DFT results

According to r2SCAN+rVV10, N (P42/mnm) has a volumetric mass density of 1.15 g/cm3, an energy relative to competing phases of -47 meV/atom and a cohesive energy of the solid of 4.83 eV/atom. Experiment gives N (solid) a cohesive energy of 4.91 eV per atom (0 K). Experiment gives N2 (face-centred cubic, Pa-3) a density of 1.026 g/cm³ (single crystal).
According to r2SCAN meta-GGA, ScTaNi2Al2 (Cmc21) has a volumetric mass density of 7.58 g/cm3, an energy relative to competing phases of 101 meV/atom, a cohesive energy of the solid of 5.22 eV/atom and a N(E_F) of 0.72 per eV per atom.
According to r2SCAN meta-GGA, Zr6Re6AlSi5 (zirconium rhenium aluminum silicide) (P-6) has a volumetric mass density of 10.44 g/cm3, an energy relative to competing phases of 25 meV/atom, a cohesive energy of the solid of 6.67 eV/atom and a N(E_F) of 0.37 per eV per atom.
At the DFT (PBEsol) level, HfTi3O (hafnium titanium oxide) (Pm-3m) shows a volumetric mass density of 7.69 g/cm3, an energy relative to competing phases of 75 meV/atom and a N(E_F) of 0.71 per eV per atom.
According to r2SCAN meta-GGA, Zr3ReOsSi2 (zirconium rhenium osmium silicide) (I41md) has a volumetric mass density of 9.80 g/cm3, an energy relative to competing phases of 344 meV/atom, a cohesive energy of the solid of 6.49 eV/atom and a N(E_F) of 0.45 per eV per atom.
At the BEEF-vdW level, Sc6Al2O (Fm-3m) shows a volumetric mass density of 3.27 g/cm3, an energy relative to competing phases of 32 meV/atom and a N(E_F) of 1.03 per eV per atom.
According to r2SCAN+U, Na2Fe2GeO6 (P43) has a volumetric mass density of 3.33 g/cm3.
At the r2SCAN meta-GGA level, the La-Ni-In compound LaNi3In2 (P6/mmm) shows a volumetric mass density of 8.37 g/cm3, an energy relative to competing phases of 63 meV/atom, a cohesive energy of the solid of 4.09 eV/atom and a N(E_F) of 0.56 per eV per atom.